Computed values

Compound & Symmetry & Case & Functional & E$_{form}$ [eV] \\
\hline
BaCa$_3$Se$_4$ & P6$_3$/mmc & neutral Se-site vacancy (V$_{Se}$) (next to 3 Ba and 3 Ca), 48-atom simulation cell, with respect to the elemental phases & DFT-r2SCAN & 5.06 \\